Calculated properties

CdHf2N (Cmcm); r²SCAN; cell volume per atom: 16.4 Å³ per atom
GaNiV4C2 (P-6m2); HSE; softest optical mode frequency at q = 0 (negative if unstable): 89.40 cm^-1
AgMgCl3 (R-3), biaxially strained by +4.5% in the (0001) plane; GGA-PBEsol (remark: without LO-TO splitting); highest optical phonon frequency at Γ: 265 cm^-1
LiHfPdIn (F-43m); SevenNet-l3i5 (machine-learned potential); cell volume per atom: 17.3 Å³ per atom
ScTlS2 (P63/mmc); r2SCANh; theoretical lowest direct band-gap energy E_dir: 2.638 eV
TiSiC2 (R3m), at 12 GPa; PET-OMat-S (machine-learned potential); cell volume per atom: 11.2 Å³ per atom
Na2GeN2 (I4/mmm), biaxially strained by +1.5% in the (100) plane; r²SCAN; cell volume per atom: 16.7 Å³ per atom
Ga5NP4 (Imm2); HSE; theoretical lowest direct band-gap energy E_dir: 1.148 eV
Al3PdZr2 (R-3m); PET-OMat-S (machine-learned potential); bulk modulus K: 120 GPa
AlGa2NAs2 (Cm); PET-OMat-S (machine-learned potential); bulk modulus K: 81 GPa
Cu2GeS2Te (Imm2), [010] axis strained uniaxially by -2%; r²SCAN; a: 3.938 Å; unit-cell edge length b: 11.24 Å; c: 5.604 Å; density: 5.243 g/cm³; mean NN distance: 2.314 Å; shortest Te–neighbor distance in the first coordination shell: 2.597 Å
Al3PSb2 (P3m1), at the lattice parameters of Ga3PSb2; DFT-LDA; theoretical E_gap: 0.42 eV
InLiCs2Cl6 (P-3m1); HSE06+BSE; lowest direct exciton binding energy: 1.278 eV; E_opt (first bright exciton): 4.187 eV; BSE refractive index at 589 nm: 1.834
ordered Ta4Al0.5Ga0.5Ge (P422); HSE12s; theoretical E_gap: 0.00 eV
Sc2YGaN4 (C2/m); HISS (remark: without LO-TO splitting); highest optical phonon frequency at Γ: 688 cm^-1
Ta2Ge (I4/mmm); HSE; cell volume per atom: 17.0 Å³ per atom
AcF2I (P-3m1), [1-100] axis strained uniaxially by -0.8%; HSE06+D3(BJ); softest optical mode frequency at q = 0 (negative if unstable): 36.14 cm^-1
ZnO (P3m1); r²SCAN; a: 3.229 Å; c: 15.69 Å; density: 5.724 g/cm³; mean NN distance: 1.971 Å [experimental value: ZnO (zincite, P63mc): density 5.68 g/cm³ (from specific gravity)]
CSi2 (I41/amd); PET-MAD-S 1.6 (machine-learned potential); cell volume per atom: 12.7 Å³ per atom
FeB-type TiSi (Pnma), biaxially strained by +0.5% in the (001) plane; HSE; D(E) averaged from about 0.2 eV below to about 0.2 eV above EF: 0.180 states/eV per atom
IrRu2Ti3 (P4/mmm); r2SCAN+SOC; heat of formation: -0.86 eV per atom
AlPt (P4/nmm); GGA-PBEsol; reflectance R at λ = 589 nm: 55.55 %; refractive index at 589 nm: 1.863; extinction coefficient κ (λ = 589 nm): 2.927; extinction coefficient κ (λ = 193 nm): 1.884
Ba2NCl (R-3m); HSE; theoretical lowest direct band-gap energy E_dir: 1.964 eV
γ′-Ni3Ti; PET-OMat-S (machine-learned potential); longitudinal wave velocity of the polycrystalline aggregate: 6.307 km/s; transverse elastic wave velocity in the polycrystal: 3.405 km/s; θD from elastic constants: 499.0 K
GeSe2 (R-3m); r2SCAN+rVV10 (remark: doubtful: it relaxed to a cell whose proportions differ from the given one's by over 8%); softest optical mode frequency at q = 0 (negative if unstable): 99.13 cm^-1
WTaGeSi3 (P4mm); r2SCAN+SOC; theoretical E_gap: 0.00 eV
SnIn2Si3O11 (P1); HSE06+D3(BJ); heat of formation: -2.18 eV per atom
ordered MoS0.5Se1.5 (C2/m); r2SCAN+rVV10; D(E) averaged from about 0.4 eV below to about 0.4 eV above EF: 0.497 states/eV per atom
MnNb2Ta (Immm), at the lattice parameters of HfNb2Mn; DFT-LDA; theoretical E_gap: 0.00 eV
Pb2La4Ca2ON (I4/mmm), at the lattice parameters of Ca2La4Sn2ON; r²SCAN; D(E) averaged from about 0.2 eV below to about 0.2 eV above EF: 0.640 states/eV per atom
RbN3 (R-3m); PET-MAD-S 1.6 (machine-learned potential); softest optical mode frequency at q = 0 (negative if unstable): 121.3 cm^-1
HfB (Cmcm); r²SCAN; density: 12.22 g/cm³; mean NN distance: 2.208 Å; a: 3.503 Å; unit-cell edge length b: 9.121 Å; c: 3.221 Å; ⟨dNN⟩ (Hf site, 7-fold coordination): 2.544 Å [experimental value: HfB (cubic, Fm-3m): density 12.8 g/cm³ (theoretical density)]